DFT results

RPBE//r2SCAN+rVV10 predicts that the reaction O-H* + O-WF5* → (O)2WF4* + HF (later ligand exchange; following O-H* + WF6 → O-WF5* + HF; the grafted W is bonded to one O and one OH of the surface) on amorphous InGaZnO4 surface with an OH density of 6.9 nm⁻² (cell cross-section 1.16 nm² parallel to the surface) (remark: not checked against measurements; one patch of a glass that a learned potential made) has an E_rxn to fully separated products of -0.44 eV, a reaction energy with products still adsorbed of -0.56 eV and a desorption energy of the gaseous product of 0.12 eV.